DFT results

We ran GGA-PBEsol on GaAlAsSb [Pmm2] and found that its G_VRH is 34.40 GPa, its isotropic Young's modulus in the Voigt–Reuss–Hill (VRH) scheme is 86.70 GPa, its polycrystalline Poisson's ratio ν (Hill average) is 0.260, its Vickers hardness (empirical model) is 5.194 GPa, its polycrystalline longitudinal sound velocity is 4.734 km/s and its shear sound speed (polycrystalline) is 2.695 km/s.

When rhombohedral CuTa [R-3m, rhombohedral] is calculated with MACE-MPA-0 (machine-learned potential), the G_VRH is 34.09 GPa, the isotropic Young's modulus in the Voigt–Reuss–Hill (VRH) scheme is 94.64 GPa, the C11 is 199.7 GPa, the C12 is 136.0 GPa, the C13 is 86.24 GPa and the C33 is 251.1 GPa.